Calculated properties

vdW-DF2 predicts that a (110)-oriented tetragonal Hf4CN surface (I41md) (10.7 Å thick layer) (remark: doubtful: it includes the strain energy of another functional's geometry) has an E_surf of 2.0 J m⁻².

LDA gives a (110)-oriented monoclinic Ge2SbTe4 surface (C2/m) (7.8 Å thick layer) (remark: doubtful: it includes the strain energy of another functional's geometry) an E_surf of 0.4 J m⁻².

HISS gives a (010)-oriented monoclinic Tl2MgCl4 surface (C2/m) (9.5 Å thick layer) (remark: doubtful: it includes the strain energy of another functional's geometry) an E_surf of 0.2 J m⁻².

SCAN+rVV10 predicts that the (100) surface of Ga2Al5N7 (C2/m) (9.1 Å film) (remark: doubtful: it includes the strain energy of another functional's geometry) has an E_surf of 1.8 J m⁻².

vdW-DF-C09 predicts that a (10-11)-oriented ilmenite-type SnZnO3 surface (R-3) (13.1 Å thick layer) (remark: doubtful: it includes the strain energy of another functional's geometry) has an E_surf of 2.1 J m⁻².

rev-vdW-DF2 gives a (11-20)-oriented trigonal PtSrBa surface (P3m1) (8.8 Å thick layer) (remark: doubtful: it includes the strain energy of another functional's geometry) an E_surf of 0.6 J m⁻².

MACE-MPA-0 (machine-learned potential) gives a (100)-oriented orthorhombic ordered InSe0.5S0.5 surface (Pmn21) (10.1 Å thick layer) an E_surf of 0.4 J m⁻².

PBEsol+D3(BJ) predicts that a (110)-oriented tetragonal SnAu surface (P4/mmm) (14.6 Å thick layer) (remark: doubtful: it includes the strain energy of another functional's geometry) has an E_surf of 1.0 J m⁻².

HSE06 predicts that a (11-20)-oriented rhombohedral GaZnAg2Sc4 surface (R-3m) (9.5 Å thick layer) (remark: doubtful: it includes the strain energy of another functional's geometry) has an E_surf of 1.3 J m⁻².

LDA predicts that the (101) surface of Zr4CuAs (P4/mcc) (4.1 Å film) (remark: doubtful: it includes the strain energy of another functional's geometry) has an E_surf of 1.9 J m⁻².

PBEsol predicts that a (100)-oriented tetragonal ReCaBa2O6 surface (5.9 Å thick layer) has an E_surf of 0.9 J m⁻².

HSE12s predicts that a (10-10)-oriented hexagonal Ag5Pt surface (P-62m) (17.0 Å thick layer) (remark: doubtful: it includes the strain energy of another functional's geometry) has an E_surf of 0.9 J m⁻².

PBEsol gives a (100)-oriented tetragonal ZnGdAsO surface (P4/nmm) (5.9 Å thick layer) an E_surf of 1.1 J m⁻².

r²SCAN gives the (101) surface of alpha-cristobalite GeO2 (P41212) (4.1 Å film) an E_surf of 0.4 J m⁻².

PBEsol predicts that a (001)-oriented monoclinic CuScSSe surface (C2/m) (11.7 Å thick layer) has an E_surf of 0.3 J m⁻².

r²SCAN predicts that the (001) surface of Mo2BC (Cmcm) (9.1 Å film) has an E_surf of 3.1 J m⁻².

r²SCAN gives a (001)-oriented tetragonal Ga2Ir4SrGe4 surface (I-42m) (13.4 Å thick layer) an E_surf of 1.7 J m⁻².

SCAN predicts that a (100)-oriented tetragonal Ba4SbTe2Br surface (I4/mmm) (6.9 Å thick layer) (remark: doubtful: it includes the strain energy of another functional's geometry) has an E_surf of 0.3 J m⁻².

PET-OMat-S (machine-learned potential) gives a (100)-oriented tetragonal Si4CGe3 surface (I-42m) (10.5 Å thick layer) an E_surf of 1.3 J m⁻².

vdW-DF-cx predicts that a (001)-oriented monoclinic Cu3Ag4 surface (C2/m) (15.1 Å thick layer) (remark: doubtful: it includes the strain energy of another functional's geometry) has an E_surf of 1.4 J m⁻².

HSE06 gives the (100) surface of LuCuO3 (Pnma) (6.1 Å film) an E_surf of 1.0 J m⁻².

PBEsol predicts that a (110)-oriented tetragonal Zn2Fe surface (I4/mmm) (9.1 Å thick layer) has an E_surf of 1.7 J m⁻².

PET-MAD-S 1.6 (machine-learned potential) gives the (100) surface of SrRhGa (P4/nmm) (8.7 Å film) an E_surf of 1.0 J m⁻².

r²SCAN predicts that a (101)-oriented tetragonal La4Ba2Sb3O2 surface (I4/mmm) (4.8 Å thick layer) has an E_surf of 0.7 J m⁻².